Simulation summary

S1 Se3 Sn3 Te2, As_Se center (site 3 of 3) in a sheet, 11.1% As / rSCAN (remark: doubtful: the k-mesh, or the interpolation on it, may be too coarse) / work function Φ: 5.8 eV
PaBr4 (protactinium tetrabromide) [I41/amd, #141] / PBEsol0 / largest local magnetic moment (spin contribution): 0.940 Bohr magnetons